With DFT-LDA, we obtain for the (100) facet of Zn₂Ge₃O₈ in #12 (d_slab = 4.8 Å) an ionisation energy of 6.67 eV.